Computed values

compound, case, method, remark, energy of the +1/-1 transition level relative to the valence-band edge of Si0.5Ge0.5 [eV], "trap depth below the Si0.5Ge0.5 conduction band edge, +1/-1 transition [eV]", defect level (+1/-1) above E_V of a-SiO2 [eV], "separation between the amorphous SiO2 conduction-band edge and the +1/-1 trap level, E_C − E_t [eV]"
interstitial H near the interface of SiO2 on relaxed Si0.5Ge0.5(001), "0.3 Å into the Si0.5Ge0.5 from interface 1, 2 Si neighbours at charge +1, 1 Si at charge -1", HSE06, one site in one model; this method missed its lab check, 0.56, 0.37, 4.84, 2.64